DFT results

MnP-type NiSi [Pnma] by LDA -> density of electronic states g(E) within roughly 0.2 eV on either side of the Fermi level 0.258 states/eV per atom